{"formula": "Rh", "sg": "Fm-3m", "case": "dissolved Hf", "xc": "r²SCAN", "remark": "this method missed its lab check on differences between solutes", "equilibrium activation energy of diffusion by vacancies, from its most stable site [eV]": 3.56}
{"formula": "hydroxylated α-cristobalite SiO₂(101) with 4.9 single silanols per nm²", "case": "reaction O-WCl4* + SiH4 → O-WHCl3* + SiH3Cl (ligand swap with a co-reactant; following O-H* + WCl5 → O-WCl4* + HCl; the grafted W is bonded to one O and one OH of the surface), 1.63 nm² cell", "xc": "transition-state theory on HSE06-D3(BJ)//r2SCAN+rVV10", "remark": "not checked against measurements", "log10 of the rate constant of crossing the barrier in s⁻¹ (from the adsorbed state, 300 °C)": 5.6, "log10 of the rate constant of crossing the barrier in s⁻¹ (from the adsorbed state, 400 °C)": 6.6}
{"formula": "4H hexagonal BaZrO3", "case": "stress-free", "xc": "LDA", "remark": "not checked against measurements; the 4H hexagonal cell's phonons weren't tested", "energy relative to the perovskite phase [meV per formula unit]": 691.8}
{"formula": "zinc-blende AlAs", "case": "V_As center, in its lowest form at each charge", "xc": "r²SCAN", "remark": "not checked against measurements", "transition level above valence band (+1/-1) [eV]": 1.11, "pressure coefficient of the transition level's height above the valence band (+1/-1) [meV/GPa]": -41, "pressure coefficient of the transition level's depth below the conduction band (+1/-1) [meV/GPa]": 21}
{"formula": "one F atom replacing one O atom in a-InGaZnO₄", "case": "at an O site originally bonded to Ga at 1.85 Å, Ga at 1.86 Å, Zn at 2.11 Å, Fermi level at the conduction band minimum, against ½F2 and ½O2", "xc": "HSE06 (relaxed in HSE06)", "remark": "a learned potential made the glass; not checked against measurements; one site in one model; includes a lasting rearrangement of the glass", "formation energy (charge -1) [eV]": -1.10}
{"formula": "the gas-phase dissociation SnH2(py)⁺ → SnH(py)⁺ + H", "case": "py: pyridine", "xc": "ωB97M-V//ωB97X-D3(BJ)", "remark": "not checked against measurements", "dissociation energy at 0 K [eV]": 1.54}
{"formula": "monoclinic HfO₂(010) slab contacted on both sides by TiN(001)", "case": "Hf atom (bonded to 4 O at 2.02 to 2.30 Å, 1 C at 2.06 Å and 1 N at 2.19 Å; bonded to the added C; 2.3 Å into the monoclinic HfO2(010) from the electrode's outer plane) at C on O's site (2.2 Å into the monoclinic HfO2(010) from the electrode's outer plane) in a stack", "xc": "PBEsol ΔSCF on r2SCAN geometries", "remark": "atoms' shifts narrowly missed their lab check; one small model of the interface; the stack has a lower, rebuilt form; includes a wider rearrangement of the stack; without the defect, a final state screened by an electron from the metal, up to 1 eV under the poorly screened one; the frozen core made Hf's shifts 21% too large in test molecules", "core-level Hf 4f binding-energy shift (relative to the same atom without the defect) [eV]": -0.92, "initial-state part of the Hf 4f shift (relative to the same atom without the defect) [eV]": -0.75, "final-state (screening) part of the Hf 4f shift (relative to the same atom without the defect) [eV]": -0.17}
{"formula": "the aqueous cleavage of the Si-N bond of Si(CH3)(NH2)2-NHSiH3 (a cluster model of SiCN) by water", "case": "3 further explicit waters, in pure water, associative path", "xc": "ωB97M-V/C-PCM//B3LYP-D4", "remark": "this method missed its lab check; the change with temperature is unreliable; ωB97M-V's Si-N barriers are far below those from measured etch rates", "log10 of the Eyring rate per bond in s⁻¹ (80 °C, in pure water)": -0.6, "log10 of the Eyring rate per bond in s⁻¹ (160 °C, in pure water)": 0.3}
{"formula": "gas-phase reaction P(NEt2)3 + H2O → P(NEt2)2(OH) + HNEt2", "xc": "r2SCAN-D4//PBE0-D3(BJ)", "remark": "not checked against measurements", "reaction enthalpy at 298 K [kJ/mol]": -30.9}
{"formula": "amorphous HfO₂ with 6.7 OH per 100 Å² of surface", "case": "reaction O-H* + Hf(NMe2)4 → O-Hf(NMe2)3* + HNMe2 (Hf(NMe2)4 = tetrakis(dimethylamido)hafnium) at a full inhibitor layer of benzenethiol (bound by PhSH + OH* → C6H5S* + H2O; 4.2 per nm²), 1.19 nm² cell", "xc": "r2SCAN+rVV10", "remark": "not checked against measurements; a surface atom is drawn up, over an unknown barrier; one patch of a glass that a learned potential made", "reaction energy (from the separated reactants to the adsorbed products) [eV]": 1.37}
{"formula": "dissociative ionization of gaseous CrO₂(OH)₂ into CrO(OH)₂ + O⁺ + 2 e⁻ by electron impact", "xc": "CCSD(T)//ωB97X-D3(BJ)", "remark": "not checked against measurements; a large triples correction", "thermochemical threshold energy at 0 K [eV]": 18.35}
{"formula": "Be", "sg": "P6₃/mmc, no. 194", "case": "cleavage fracture on (101̄1) planes", "xc": "r²SCAN", "remark": "this method missed its lab check; leaves out plastic flow and lattice trapping", "Griffith mode-I fracture toughness (lowest over the crack front's directions) [MPa m^0.5]": 1.14, "Griffith mode-I fracture toughness (highest over the crack front's directions) [MPa m^0.5]": 1.16}
{"formula": "reaction Si(CH3)(OCH(CH2N(CH3)2)(CH3))* → dmap* + SiCH3* on Ni(111)", "case": "dmap: 1-dimethylamino-2-propoxide", "xc": "r2SCAN+rVV10//rev-vdW-DF2", "remark": "the same calculation in rev-vdW-DF2 missed its lab check", "activation barrier from the adsorbed reactant [eV]": 0.74}
{"formula": "substitutional fluorine impurity (F_O) in amorphous In-Ga-Zn-O of composition In:Ga:Zn = 1:3:6", "case": "charge +1, as a fluoride ion, with F bonded to Ga at 1.91 Å, Zn at 2.11 Å, In at 2.43 Å", "xc": "r²SCAN", "remark": "a learned potential made the glass", "highest harmonic wavenumber of the defect's atoms, with the host held [cm-1]": 402, "Bader charge of that F [e]": -0.80}
{"formula": "N(CH3)3 adsorbed on Ru(0001)", "xc": "rev-vdW-DF2", "remark": "this method missed its lab check on binding energies", "harmonic free energy of adsorption at 10 Pa (200 °C) [eV]": -0.02, "harmonic free energy of adsorption at 10 Pa (300 °C) [eV]": 0.24, "harmonic free energy of adsorption at 10 Pa (400 °C) [eV]": 0.49}
{"formula": "the aqueous cleavage of the Si-O bond of Si(NH2)2(OH)-OSiH3 (a cluster model of silicon oxynitride) by water", "case": "3 further explicit waters, in pure water, associative path", "xc": "ωB97M-V/SMD//B3LYP-D4", "remark": "this method missed its lab check; probably overstates the barrier, as another protonated group would leave first", "Gibbs energy barrier at 25 °C (largest rise from the reactants or any minimum reached first, even off the path) [kJ/mol]": 66.9, "log10 of the Eyring rate per bond in s⁻¹ (25 °C, in pure water)": 1.1}